DFT results

Crystal	Space group	Functional	Result
SbP5	#11	DFT (r2SCAN)	Sb 5s projected DOS at the Fermi level (states/eV per Sb atom) 0.013; Sb 5p projected DOS at the Fermi level (states/eV per Sb atom) 0.16; P 3p projected DOS at the Fermi level (states/eV per P atom) 0.064
La2Mg16Pd	R3m	DFT (r2SCAN)	La 5d projected DOS at the Fermi level (states/eV per La atom) 1.72; La 4f projected DOS at the Fermi level (states/eV per La atom) 0.11; Pd 4d projected DOS at the Fermi level (states/eV per Pd atom) 0.16